DFT results

r²SCAN gives Na2CoS2 (Ibam) a one-dimensional rms displacement of Na atoms at 298 K of 0.153 Å, a one-dimensional rms displacement of Co atoms at 298 K of 0.112 Å and a one-dimensional rms displacement of S atoms at 298 K of 0.122 Å.
r²SCAN gives InP4N7 (Pmn2_1) a one-dimensional rms displacement of In atoms at 298 K of 0.127 Å, a one-dimensional rms displacement of P atoms at 298 K of 0.054 Å and a one-dimensional rms displacement of N atoms at 298 K of 0.072 Å.
r²SCAN gives Ba3La4O9 (R3) a one-dimensional rms displacement of Ba atoms at 298 K of 0.120 Å, a one-dimensional rms displacement of La atoms at 298 K of 0.086 Å and a one-dimensional rms displacement of O atoms at 298 K of 0.134 Å.
r²SCAN predicts that Th3Ge2 (P4/mbm) has a one-dimensional rms displacement of Th atoms at 298 K of 0.080 Å and a one-dimensional rms displacement of Ge atoms at 298 K of 0.082 Å.
r²SCAN predicts that BaZn2As2 (P-3m1) has a one-dimensional rms displacement of Ba atoms at 298 K of 0.097 Å, a one-dimensional rms displacement of Zn atoms at 298 K of 0.108 Å and a one-dimensional rms displacement of As atoms at 298 K of 0.089 Å.
r²SCAN gives BaMg2V2O8 (I4_1/acd) a one-dimensional rms displacement of Ba atoms at 298 K of 0.088 Å, a one-dimensional rms displacement of Mg atoms at 298 K of 0.078 Å, a one-dimensional rms displacement of V atoms at 298 K of 0.067 Å and a one-dimensional rms displacement of O atoms at 298 K of 0.087 Å.
r²SCAN predicts that Lu2ZnO4 (C2/m) has a one-dimensional rms displacement of Lu atoms at 298 K of 0.065 Å, a one-dimensional rms displacement of Zn atoms at 298 K of 0.101 Å and a one-dimensional rms displacement of O atoms at 298 K of 0.077 Å.
r2SCAN+rVV10 gives CuCrP2Se6 (C2) (remark: At 298 K the displacement of Cu is too large for harmonic theory to hold) a one-dimensional rms displacement of Cu atoms at 298 K of 0.407 Å, a one-dimensional rms displacement of Cr atoms at 298 K of 0.100 Å, a one-dimensional rms displacement of P atoms at 298 K of 0.102 Å and a one-dimensional rms displacement of Se atoms at 298 K of 0.118 Å.
r²SCAN gives alpha-manganese arsenide (P6_3/mmc) a one-dimensional rms displacement of Mn atoms at 298 K of 0.089 Å and a one-dimensional rms displacement of As atoms at 298 K of 0.085 Å.
r²SCAN predicts that hafnium disulphide (Fd-3m) has a one-dimensional rms displacement of Hf atoms at 298 K of 0.092 Å and a one-dimensional rms displacement of S atoms at 298 K of 0.088 Å.
r²SCAN predicts that Y6RhO12 (R-3) has a one-dimensional rms displacement of Y atoms at 298 K of 0.068 Å, a one-dimensional rms displacement of Rh atoms at 298 K of 0.056 Å and a one-dimensional rms displacement of O atoms at 298 K of 0.081 Å.
r2SCAN+rVV10 predicts that Mn3Sb4(N2H4)2(OH)2S8 (P-1) has a one-dimensional rms displacement of Mn atoms at 298 K of 0.129 Å, a one-dimensional rms displacement of Sb atoms at 298 K of 0.122 Å, a one-dimensional rms displacement of O atoms at 298 K of 0.115 Å, a one-dimensional rms displacement of N atoms at 298 K of 0.127 Å, a one-dimensional rms displacement of H atoms at 298 K of 0.202 Å and a one-dimensional rms displacement of S atoms at 298 K of 0.124 Å.
r2SCAN+U gives La4MnSi3O13 (P6_3) a one-dimensional rms displacement of La atoms at 298 K of 0.071 Å, a one-dimensional rms displacement of Mn atoms at 298 K of 0.086 Å, a one-dimensional rms displacement of Si atoms at 298 K of 0.067 Å and a one-dimensional rms displacement of O atoms at 298 K of 0.092 Å.
r2SCAN+rVV10 gives RbVSe2 (Fddd) a one-dimensional rms displacement of Rb atoms at 298 K of 0.168 Å, a one-dimensional rms displacement of V atoms at 298 K of 0.129 Å and a one-dimensional rms displacement of Se atoms at 298 K of 0.148 Å.
r²SCAN gives alpha-cristobalite silicon dioxide (P4_12_12) a one-dimensional rms displacement of Si atoms at 298 K of 0.087 Å and a one-dimensional rms displacement of O atoms at 298 K of 0.127 Å.
r²SCAN gives hauerite (manganese disulfide) a one-dimensional rms displacement of Mn atoms at 298 K of 0.102 Å and a one-dimensional rms displacement of S atoms at 298 K of 0.089 Å.